{"formula": "Ge(110) with H termination away from the reaction site", "case": "reaction Si3H8(g) → SiH(SiH3)2* + H* (dissociative adsorption) at two bonded surface atoms (bare Ge and bare Ge), 1.36 nm² supercell", "xc": "HSE06-D3(BJ)//r²SCAN+rVV10", "remark": "r2SCAN+rVV10 missed its lab check on barriers", "activation barrier (from the adsorbed state) [eV]": 0.75, "transition-state energy (relative to the separated reactants) [eV]": -0.02, "reverse barrier [eV]": 2.05, "overall barrier (largest rise from any state to a later one) [eV]": 0.75}
{"formula": "Ta", "sg": "Im3̄m, cubic", "case": "isolated [100] nanowire with a diameter of 1.52 nm, made, 33-atom repeat unit, axial transport at 300 K", "xc": "PBEsol + non-self-consistent spin-orbit coupling on rescaled r²SCAN geometries", "remark": "not checked against measurements; a slightly lower magnetic state may exist", "ballistic conductance [G₀]": 25.4, "ballistic conductance per cross-sectional area [×10¹⁵ S/m²]": 1.11, "ratio to the bulk's ballistic conductance per area": 0.594, "ratio to the bulk's conductivity (at the same constant relaxation time)": 0.376}
{"formula": "a rearranged form of amorphous Al2O3 with F, after adsorbing 0.9 HF per nm²", "case": "1.11 nm² cell", "xc": "r²SCAN+rVV10", "remark": "a rebuilt layer, which a real surface needn't reach; one patch of a glass that a learned potential made", "number of broken back bonds in the cell": 1}
{"formula": "rutile-phase TiO₂ with 1 substitutional Si on the Ti sublattice per 8-formula-unit supercell", "case": "(110) film with in-plane lattice parameters fixed to those of SnO₂, P1 symmetry, ideal rutile axes ordered a ≤ b", "xc": "PBEsol", "remark": "not checked against measurements; for one orientation of the dopants; undoped rutile TiO2 comes out much too soft; includes local shifts around the defects", "mean polar displacement of Ti along a [Å]": 0.010, "mean polar displacement of Ti along b [Å]": 0.040, "mean polar displacement of Ti along c [Å]": 0.089}
{"formula": "amorphous Si₃N₄ surface with 4.3 NH₂ nm⁻² and 4.3 NH nm⁻²", "case": "reaction NH2* + BuNH2 → C4H10N* + NH3 (BuNH2 = butylamine), 1.16 nm² surface unit cell, gas-phase pressure of 10 Pa", "xc": "transition-state theory on r²SCAN+rVV10", "remark": "this method missed its lab check on sticking probabilities; a higher saddle may lie on the way; its edge-sharing tetrahedra may be unusually reactive; one patch of a glass that a learned potential made; the slab has a lower form; with estimated vibrations", "log10 of the net rate per site in s⁻¹, ignoring competing reactions (150 °C)": -12.5, "log10 of the net rate per site in s⁻¹, ignoring competing reactions (250 °C)": -10.3, "log10 of the net rate per site in s⁻¹, ignoring competing reactions (350 °C)": -8.8, "log10 of the net rate per site in s⁻¹, ignoring competing reactions (450 °C)": -7.7}
{"formula": "amorphous SiO₂ with 4.1 OH/nm²", "case": "reaction O-H* + Hf(MeCp)2Me(OMe) → O-Hf(MeCp)2Me* + MeOH (Hf(MeCp)2Me(OMe) = methoxo(methyl)bis(methylcyclopentadienyl)hafnium) at a full inhibitor layer of bis(dimethylamino)dimethylsilane (bound by SiMe2(NMe2)2 + H* → SiC4H12N* + C2H7N; 2.1 per nm²), less one molecule per cell,, 1.45 nm² surface unit cell, gas-phase pressure of 10 Pa", "xc": "transition-state theory on optB88-vdW//r²SCAN+rVV10", "remark": "not checked against measurements; one patch of a glass that a learned potential made; the reference layer relaxed to a lower form; the slab has a lower form; with estimated vibrations", "log10 of the net rate per site in s⁻¹, ignoring competing reactions (150 °C)": 0.9, "log10 of the net rate per site in s⁻¹, ignoring competing reactions (250 °C)": 0.0, "log10 of the net rate per site in s⁻¹, ignoring competing reactions (350 °C)": -0.6}
{"formula": "amorphous In-Ga-O with In:Ga = 1:2", "case": "Ga atom (neighbours O at 1.86, 1.95, 2.04 and 2.20 Å; nearest metal In at 2.90 Å; 1.87 Å from the defect) with the most spin in its sphere at an O vacancy holding one H (charge 0; as H on metal; the missing O was bonded to 2 In and 1 Ga; nearest metals In at 1.8 Å, Ga at 1.9 Å, In at 2.4 Å, Ga at 3.2 Å and Ga at 3.3 Å)", "xc": "LAK on r²SCAN geometries", "remark": "a learned potential made the glass; it may ionize in a larger cell; this form is never the stable one in HSE06", "net s spin on the atom (in its PAW sphere) [electrons]": 0.140, "net p spin on the atom (in its PAW sphere) [electrons]": 0.091, "net d spin on the atom (in its PAW sphere) [electrons]": 0.002}
{"formula": "amorphous-phase InGaZnO₄", "case": "Zn atom (neighbours O at 1.95, 1.98 and 2.02 Å; nearest metal Ga at 2.79 Å; 3.61 Å from the defect) at an O vacancy (charge +1; the missing O was bonded to 2 Ga and 1 Zn; nearest metals Ga at 2.3 Å, Zn at 2.7 Å, Ga at 3.2 Å, Ga at 3.3 Å and Zn at 3.5 Å)", "xc": "LAK on r²SCAN geometries", "remark": "a learned potential made the glass; this form is never the stable one in HSE06", "net s spin on the atom (in its PAW sphere) [electrons]": 0.045, "net p spin on the atom (in its PAW sphere) [electrons]": 0.049, "net d spin on the atom (in its PAW sphere) [electrons]": 0.008}
{"formula": "amorphous Ga2O3", "case": "O atom (of a hydroxyl; neighbours Ga at 1.89 Å (which has 4 O), Ga at 1.94 Å (5 O); H at 0.998 Å; 1.0 Å from the defect) at an O vacancy holding two H (charge +2; as one H on metal and a hydroxyl; the missing O was bonded to 3 Ga; nearest metals Ga at 1.8 Å, Ga at 1.9 Å, Ga at 2.2 Å, Ga at 2.8 Å and Ga at 2.9 Å)", "xc": "r²SCAN", "remark": "such values missed their lab check; a learned potential made the glass", "quadrupole coupling C_Q of ¹⁷O [MHz]": 4.71, "field-gradient asymmetry η": 0.67}
{"formula": "SrTiO₃ in its perovskite form", "case": "(110) film clamped to the lattice of BaSnO3, space group Cc, pseudocubic axes a ≤ b", "xc": "PBEsol on r²SCAN+rVV10 geometries", "remark": "not checked against measurements", "mean Born effective charge of Sr along a [e]": 2.53, "mean Born effective charge of Sr along b [e]": 2.53, "mean Born effective charge of Sr along c [e]": 2.63, "mean Born effective charge of Ti along a [e]": 6.00, "mean Born effective charge of Ti along b [e]": 6.00, "mean Born effective charge of Ti along c [e]": 5.17}
{"formula": "the reaction cyclo[CH(O)CHCH2CHCHCH]* + O* → cyclo[CCH(O)CHCHCHCH2]* + OH* on Rh(211)", "xc": "harmonic transition-state theory on optB88-vdW//rev-vdW-DF2", "remark": "the same calculation in rev-vdW-DF2 missed its lab check on barriers", "log10 of the forward rate constant in s⁻¹ (200 °C, per site at unit coverages)": 2.6, "log10 of the forward rate constant in s⁻¹ (300 °C, per site at unit coverages)": 4.5, "log10 of the forward rate constant in s⁻¹ (400 °C, per site at unit coverages)": 5.7, "log10 of the backward rate constant in s⁻¹ (300 °C, per site at unit coverages)": 1.7}
{"formula": "electron-induced loss of a singly charged iodine cation from gas-phase CClBrI leaving neutral CClBr and 2 free electrons", "xc": "r²SCAN-D4//ωB97X-D3(BJ)", "remark": "not checked against measurements", "thermochemical threshold energy at 0 K [eV]": 12.22}